monoclinic MgCdSe2 (space group Cm); r2SCAN and r2SCAN+rVV10 (remark: signs depend on the cell's orientation); Pockels coefficient (r13) 1.35 pm/V; Pockels coefficient (r51) 1.29 pm/V; Pockels coefficient (r33) -1.07 pm/V; Pockels coefficient (r62) -0.92 pm/V; Pockels coefficient (r21) -0.92 pm/V; Pockels coefficient (r11) 0.92 pm/V
monoclinic P2Se2O9 (space group Cc); r2SCAN meta-GGA (remark: signs depend on the cell's orientation); Pockels coefficient (r51) -8.77 pm/V; Pockels coefficient (r11) -6.29 pm/V; Pockels coefficient (r33) 4.77 pm/V; Pockels coefficient (r31) -3.95 pm/V; Pockels coefficient (r13) 3.75 pm/V; Pockels coefficient (r62) -3.15 pm/V
triclinic ZnAl2SeS3 (space group P1); r2SCAN meta-GGA (remark: signs depend on the cell's orientation); Pockels coefficient (r41) 1.66 pm/V; Pockels coefficient (r52) 1.64 pm/V; Pockels coefficient (r63) 1.50 pm/V; Pockels coefficient (r51) -0.27 pm/V; Pockels coefficient (r53) 0.27 pm/V; Pockels coefficient (r11) 0.25 pm/V
tetragonal BeSiP2 (space group I-42d); r2SCAN meta-GGA (remark: signs depend on the cell's orientation); Pockels coefficient (r63) -0.84 pm/V; Pockels coefficient (r41) -0.79 pm/V
orthorhombic ZnAlON (space group Pca2_1); r2SCAN meta-GGA (remark: signs depend on the cell's orientation); Pockels coefficient (r33) -1.81 pm/V; Pockels coefficient (r51) 1.53 pm/V; Pockels coefficient (r13) 0.86 pm/V; Pockels coefficient (r23) -0.79 pm/V; Pockels coefficient (r42) 0.54 pm/V
monoclinic BaGaAlO4 (space group C2); r2SCAN meta-GGA (remark: signs depend on the cell's orientation); Pockels coefficient (r63) 0.22 pm/V; Pockels coefficient (r12) -0.16 pm/V
KLiSO4 (space group P63); r2SCAN meta-GGA (remark: signs depend on the cell's orientation); Pockels coefficient (r33) -1.36 pm/V; Pockels coefficient (r51) 0.60 pm/V; Pockels coefficient (r13) 0.53 pm/V; Pockels coefficient (r41) -0.12 pm/V
triclinic ZnGa2SeS3 (space group P1); r2SCAN meta-GGA (remark: signs depend on the cell's orientation); Pockels coefficient (r41) 2.72 pm/V; Pockels coefficient (r52) 2.71 pm/V; Pockels coefficient (r63) 2.66 pm/V; Pockels coefficient (r11) 0.44 pm/V; Pockels coefficient (r53) 0.43 pm/V; Pockels coefficient (r31) 0.32 pm/V